Simulation summary

Ga2Te3 (Imm2, no. 44) / CHGNet 0.3.0 (machine-learned potential) / volume: 32 Å³ per atom
PdNi6 (C2/m, no. 12) / PET-OMat-S (machine-learned potential) / volume: 11 Å³ per atom
MgZn3Se4 (P3m1) / PET-OMat-S (machine-learned potential) / volume: 24 Å³ per atom
CdZn2BiSb (P-3m1), -1.5% biaxial strain in the (0001) plane / PET-OMAD-S (machine-learned potential) / volume: 24 Å³ per atom